Computed values

According to PBEsol, Cd_In in Pt₈In₂P in Cmmm, no. 65 (site fraction 1/6) has an electronic density of states near the Fermi level (within about 0.4 eV) of 0.501 states/eV per atom.
According to HSE06, a neutral O interstitial in YSc2GaN in P4/mmm (30-atom cell) has an electronic density of states near the Fermi level (within about 0.4 eV) of 0.331 states/eV per atom.
According to r²SCAN, In₃FeIr₄O₁₄ in R3̄m, no. 166 has an electronic density of states near the Fermi level (within about 0.4 eV) of 0.448 states/eV per atom, a spin polarization P close to the Fermi level of -37.46 % and a largest local spin magnetic moment μ_spin of 3.843 Bohr magnetons.
At the v2-sregTM level, IrNiCuAlGa2 in I4mm shows an electronic density of states near the Fermi level (within about 0.4 eV) of 0.294 states/eV per atom.
According to r²SCAN, La substituting for Sr in SrTiVO5 in C2/c (1 in 4) has an electronic density of states near the Fermi level (within about 0.4 eV) of 0.215 states/eV per atom, a spin polarization P close to the Fermi level of 90.29 %, a net μ_spin per cell of 5 Bohr magnetons and a largest local spin magnetic moment μ_spin of 0.867 Bohr magnetons.
At the LDA level, a neutral Ga vacancy (8-fold site) in SrAu6Ga4 in P-6m2 (33-atom cell) shows an electronic density of states near the Fermi level (within about 0.4 eV) of 0.351 states/eV per atom.
According to r²SCAN+rVV10, Mg₃AgIn₁₂ in P4/mmm, no. 123 has an electronic density of states near the Fermi level (within about 0.4 eV) of 0.385 states/eV per atom.
At the r²SCAN+rVV10 level, Sr_Y in YAg₂Si₂ in I4/mmm, no. 139 (site fraction 1/5) shows an electronic density of states near the Fermi level (within about 0.4 eV) of 0.224 states/eV per atom.